First-principles data

crystal & space group & system & lab value & functional & remark & result \\
\hline
ordered Hf$_{0.25}$Ti$_{0.75}$MoC$_2$ & P$\bar{1}$ & - & - & TM & - & density of states within about 0.4 eV of the Fermi level 0.328 states/eV per atom \\
AgNi$_5$Te$_8$ & I$\bar{4}$m2 & neutral $\mathrm{V_{Ni}}$ center (6-fold site), periodic cell with 28 atoms & - & DFT-HSE06 & - & density of states within about 0.4 eV of the Fermi level 0.485 states/eV per atom \\
iron monoboride & Cmcm & $\mathrm{Bi_{Fe}}$ center, substituted fraction x = 1/12 & - & mBEEF & - & density of states within about 0.4 eV of the Fermi level 0.498 states/eV per atom; spin polarisation near the Fermi level -31.42 %; net spin moment of the cell 19.28 μB; largest spin moment on one atom 2.188 μB \\
L12 MnNi$_3$ & - & - & ordered moment 3.18 μB (Cu3Au type, ordered, for Mn, 298 K, neutron diffraction) & DFT-r2SCAN & - & density of states within about 0.4 eV of the Fermi level 0.648 states/eV per atom; spin polarisation near the Fermi level -25.38 %; largest spin moment on one atom 3.620 μB \\
CrTa$_2$NbC$_4$ & R3m & $\mathrm{Hf_{Nb}}$ center, substituted fraction x = 1/4 & - & DFT-HSE06 & - & density of states within about 0.4 eV of the Fermi level 0.224 states/eV per atom; spin polarisation near the Fermi level -3.48 %; net spin moment of the cell 9.989 μB; largest spin moment on one atom 2.496 μB \\
Nb$_2$In & P2$_1$/m & - & - & DFT-HSE06 & doubtful: the average over energy may be far from the value at the Fermi level itself, and can even change the other way & density of states within about 0.4 eV of the Fermi level 0.488 states/eV per atom \\
PtPd2Ag6 & C2/m & Au substituting for Ag (next to 8 Ag, 1 Pd and 3 Pt), 4.17% Au & - & DFT-PBEsol & - & density of states within about 0.4 eV of the Fermi level 0.341 states/eV per atom \\
ordered Sc$_2$CS$_{0.5}$Te$_{0.25}$Se$_{0.25}$ & Imm2 & - & - & DFT-PBEsol & - & density of states within about 0.4 eV of the Fermi level 0.176 states/eV per atom; energy of mixing from Sc4C2SSe and Sc4C2STe in the P-6m2 structure 12.03 meV/atom \\
Mo7RuN8 & P3m1 & - & - & HISS & - & density of states within about 0.4 eV of the Fermi level 0.247 states/eV per atom \\
BaNiGa$_2$ & P2$_1$/m & - & - & r2SCAN+rVV10 & - & density of states within about 0.4 eV of the Fermi level 0.563 states/eV per atom \\
FeCoPd$_6$ & P4/mmm & $\mathrm{Ir_{Co}}$ center, substituted fraction x = 1/4 & - & DFT-r2SCAN & - & density of states within about 0.4 eV of the Fermi level 0.837 states/eV per atom; spin polarisation near the Fermi level -46.00 %; net spin moment of the cell 29.37 μB; largest spin moment on one atom 3.535 μB \\
CdSn$_2$Te$_3$ & I4/mmm & neutral $\mathrm{Te_{Sn}}$ center, periodic cell with 30 atoms & - & DFT-r2SCAN & - & density of states within about 0.4 eV of the Fermi level 0.212 states/eV per atom \\